Calculated properties

ordered Si0.5Sn0.5 (Cm, No. 8) was studied in DFT-PBEsol, where its lattice parameter a equals 7.311 Å, its unit cell dimension b equals 4.221 Å and its unit-cell parameter c equals 17.57 Å. Within DFT-PBEsol, a sheet of tantalum(IV) sulfide is found to have a lattice parameter a of 3.298 Å and a thickness between the outermost atoms of 3.118 Å.